Simulation summary

| compound | symmetry | system | theory | result | measured |
|---|---|---|---|---|---|
| Ta4AlTe4Se4 | F-43m | - | r²SCAN | mass per unit volume 7.919 g cm⁻³; mean nearest-neighbor separation 2.558 Å; cell parameter a 10.98 Å; Al-site bond length averaged over the 4 nearest neighbours 2.579 Å | - |
| LiNO3 | R3m | - | GGA-PBE | mass per unit volume 1.816 g cm⁻³; mean nearest-neighbor separation 1.402 Å; cell parameter a 5.117 Å; length of lattice vector c 8.341 Å; Li-site bond length averaged over the 9 nearest neighbours 2.733 Å | LiNO3 (hexagonal, R-3c): density = 2.38 g/cm³ |
| PbAl2ZrSe6 | I-42m, tetragonal | - | GGA-PBE | mass per unit volume 5.948 g cm⁻³; mean nearest-neighbor separation 2.623 Å; cell parameter a 6.736 Å; length of lattice vector c 10.17 Å; Pb-site bond length averaged over the 12 nearest neighbours 3.500 Å | - |
| VW4C5 | P-6m2, hexagonal | - | GGA-PBEsol | mass per unit volume 13.93 g cm⁻³; mean nearest-neighbor separation 2.167 Å; cell parameter a 2.889 Å; length of lattice vector c 13.96 Å; V-site bond length averaged over the 6 nearest neighbours 2.138 Å | - |
| ordered SbTe0.5Se0.5 | P3m1, trigonal | - | PBE+D3(BJ) | mass per unit volume 6.464 g cm⁻³; mean nearest-neighbor separation 2.945 Å; cell parameter a 4.190 Å; length of lattice vector c 22.82 Å; average distance from the Sb site to the atoms in its nearest-neighbour shell 2.957 Å | - |
| MnCoGa2 | P4/mmm, tetragonal | - | GGA-PBEsol | mass per unit volume 8.691 g cm⁻³; mean nearest-neighbor separation 2.487 Å; cell parameter a 2.759 Å; length of lattice vector c 6.358 Å; Co-site bond length averaged over the 8 nearest neighbours 2.457 Å | - |
| cubic SrHfO3 | - | uniaxially strained by +1.6% along [110] | GGA-PBE | mass per unit volume 7.303 g cm⁻³; mean nearest-neighbor separation 2.239 Å; minimum first-shell distance around O 2.065 Å; d_max from O to its first coordination shell 2.080 Å; average lateral strain -0.412 % | unstrained SrHfO3 (orthorhombic perovskite, Pnma): density = 7.6 g/cm³ |
| ordered Si0.375Ge0.625 | Pmm2, orthorhombic | - | r²SCAN | mass per unit volume 4.285 g cm⁻³; mean nearest-neighbor separation 2.395 Å; cell parameter a 3.946 Å; unit cell dimension b 7.884 Å; length of lattice vector c 5.574 Å; Si-site bond length averaged over the 4 nearest neighbours 2.393 Å | - |
| Ti2Te3 | P-31c, trigonal | - | GGA-PBEsol | mass per unit volume 6.665 g cm⁻³; mean nearest-neighbor separation 2.740 Å; cell parameter a 6.637 Å; length of lattice vector c 12.50 Å; average distance from the Ti site to the atoms in its nearest-neighbour shell 2.795 Å | - |
| HfFe5Sn2Ge2 | Cm | - | GGA-PBE | mass per unit volume 8.572 g cm⁻³; mean nearest-neighbor separation 2.555 Å; cell parameter a 9.118 Å; unit cell dimension b 5.378 Å; length of lattice vector c 7.169 Å; cell angle beta (conventional cell) 112.2 deg | - |
| SnCdGe2As4 | Cm | - | GGA-PBEsol | mass per unit volume 5.750 g cm⁻³; mean nearest-neighbor separation 2.580 Å; cell parameter a 12.05 Å; unit cell dimension b 5.741 Å; length of lattice vector c 6.596 Å; cell angle beta (conventional cell) 121.2 deg | - |
| La3Sc3Zn2C2 | P-4m2, tetragonal | - | GGA-PBEsol | mass per unit volume 5.457 g cm⁻³; mean nearest-neighbor separation 2.507 Å; cell parameter a 4.696 Å; length of lattice vector c 9.747 Å; Zn-site bond length averaged over the 12 nearest neighbours 3.366 Å | - |